Within HSE06@PBE, KAlO₂ (potassium metaaluminate) (No. 227) is found to have a computed band gap of 4.6 eV. Within rigid-ion Morse (force field), MnCr₂O₄ (manganese(II) chromite) (No. 109) (remark: doubtful; without LO-TO splitting) is found to have a highest-frequency Γ mode without LO–TO splitting of 827 cm-1. Within PET-OMAD-S (machine-learned potential), PdHfO3 (R-3) is found to have a volume per atom of 12 Å³/atom. Within PBEsol, SnHfS₄ (No. 65) ((001) in-plane biaxial strain of +0.75%) is found to have a longest S–X distance (X = first-shell neighbor) of 2.659 Å and an ε_⊥ (normal to the (001) plane) of -0.586 %. Measurements on Au (Fm-3m) find a C44 of 42 GPa (fcc, 298 K). Au (gold) (No. 225) was studied in PBEsol, where its elastic stiffness c44 equals 37.66 GPa. Within PBE, HfAl₂BaO₆ (No. 123) (remark: doubtful: it includes the strain energy of another functional's geometry) is found to have a formation energy from the elements of -2.8 eV/atom. Within PBE+D4, As₂Te₃ (arsenic(III) telluride) (No. 12) is found to have an arithmetic mean of the Voigt and Reuss shear moduli of 25.20 GPa, an isotropic Young's modulus in the Voigt–Reuss–Hill (VRH) scheme of 61.00 GPa and a Poisson's ratio (Voigt–Reuss–Hill average) of 0.210. CoRu₃ (No. 44) was studied in revTPSS (remark: doubtful: it includes the strain energy of another functional's geometry), where its formation energy from the elements equals 0.1 eV/atom. Within rSCAN, PbNaKN₂ (No. 115) (remark: doubtful) is found to have a near-Fermi-level density of states (DOS, window half-width ≈ 0.2 eV) of 0.080 states/eV per atom. Within PBEsol, VTi₂TaSi₄ (No. 25) (under 4 GPa pressure) is found to have a longest Si–X distance (X = first-shell neighbor) of 2.868 Å and a ΔV/V of -2.443 %. Within PBE, MnSe (I-4m2) (+2% biaxial strain in the (110) plane, other dimensions held) is found to have a largest single-site spin moment (m_max) of 4.066 μ_B, a strain-induced change in total energy of 5.552 meV/atom and a half-trace of the in-plane stress tensor (compression negative) of 1.891 GPa. A sheet of Sn2SeTe was studied in PBE (remark: doubtful: it includes the strain energy of another functional's geometry), where its formation energy from the elements equals -0.3 eV/atom.